{"formula": "PdInSn", "sg": "No. 160", "xc": "DFT-LDA", "computed VBM–CBM gap [eV]": 0.00}
{"formula": "NbIrCo", "sg": "No. 194", "xc": "HSE12", "remark": "without LO-TO splitting", "maximum zone-center phonon frequency (no LO-TO splitting) [1/cm]": 252}
{"formula": "BaAlInPo4", "sg": "No. 89", "xc": "HSE06 hybrid DFT", "computed VBM–CBM gap [eV]": 1.18}
{"formula": "Ti2Mn2Ir2GaSi", "sg": "C222", "case": "spins parallel", "xc": "BLYP", "total magnetic moment per atom [μB per atom]": 0.09}
{"formula": "ZrTiPt2Si2", "sg": "R3m", "xc": "SevenNet-0+D3(BJ) (machine-learned potential)", "remark": "without LO-TO splitting", "maximum zone-center phonon frequency (no LO-TO splitting) [1/cm]": 301}
{"formula": "WCo2Ni2Al5", "sg": "No. 160", "xc": "DFT (PBEsol)", "density of states within about 0.2 eV of the Fermi energy [states/eV per atom]": 0.664}
{"formula": "LiNbIrAl", "sg": "F-43m", "xc": "HSE12", "mean atomic volume [Å³/atom]": 14.2}
{"formula": "HfPdBi", "sg": "P-62m", "xc": "LAK", "mean atomic volume [Å³/atom]": 22.1}
{"formula": "Ca2TeF2", "sg": "No. 164", "xc": "r2SCAN meta-GGA", "mean atomic volume [Å³/atom]": 20.9}
{"formula": "Pb4SnSe2Te3", "sg": "Imm2", "xc": "GFN1-xTB (tight binding)", "remark": "without LO-TO splitting", "maximum zone-center phonon frequency (no LO-TO splitting) [1/cm]": 184}
{"formula": "LiSmAg2P2", "sg": "No. 164", "xc": "PET-OMat-S (machine-learned potential)", "mean atomic volume [Å³/atom]": 18.1}
{"formula": "Sc3CoGa3Ge2", "sg": "No. 189", "case": "+0.75% strain applied along the [1-100] axis", "xc": "MS-B86bl", "density of states within about 0.2 eV of the Fermi energy [states/eV per atom]": 0.294}
{"formula": "Bi2O3", "sg": "No. 159", "case": "(0001) plane strained biaxially by -1.2%", "xc": "DSH", "computed VBM–CBM gap [eV]": 2.67, "experimental value": "unstrained Bi2O3 (tetragonal): band gap = 2.78 eV"}
{"formula": "Sc2Pb", "sg": "P4/nmm", "xc": "r2SCAN meta-GGA", "enthalpy of formation [eV per atom]": -0.54}
{"formula": "Pb3SiC6", "sg": "R3m", "xc": "r2SCAN+rVV10", "enthalpy of formation [eV per atom]": 1.50}
{"formula": "PtBiSn6", "sg": "R-3", "xc": "HSE06 hybrid DFT", "mean atomic volume [Å³/atom]": 27.2}